Computed values

formula & space group & case & method & remark & substitutional energy [eV] \\
\hline
Mo$_{3}$Al$_{2}$C & P4$_{1}$32, No. 213 & Si replacing C (SiC), 1 in 4 & PBEsol & - & 1.20 \\
Nb$_{6}$BiSb & Pm$\bar{3}$, No. 200 & Ga replacing Sb (GaSb), 1 in 4 & PBEsol & - & 0.78 \\
HfSiO & P4/nmm & N substituting for O, 1 in 8 & MACE-MPA-0 (machine-learned potential) & - & 2.56 \\
Al$_{4}$P$_{3}$Sb & R3m, No. 160 & Ge replacing Al (GeAl) (site 4 of 4), 1 in 16 & r2SCAN & - & 2.10 \\
In$_{2}$Al$_{5}$AsSb$_{6}$ & P1, No. 1 & Ga replacing Al (GaAl) (site 4 of 5), 1 in 10 & r²SCAN+SOC & doubtful: it includes the strain energy of another functional's geometry & 0.10 \\
WMoTe$_{4}$ & P$\bar{6}$m2, No. 187 & Fe replacing W (FeW), 1 in 4 & vdW-DF-cx & doubtful: it includes the strain energy of another functional's geometry & 0.94 \\
BiSbTe$_{3}$ & R3m, No. 160 & Ge replacing Sb (GeSb), 1 in 7 & LDA & doubtful: it includes the strain energy of another functional's geometry & 0.38 \\
Cd$_{2}$GaTaP$_{4}$ & Pmm2, No. 25 & Si replacing P (SiP) (next to 2 Cd and 2 Ta), 1 in 16 & PBE & doubtful: it includes the strain energy of another functional's geometry & 2.15 \\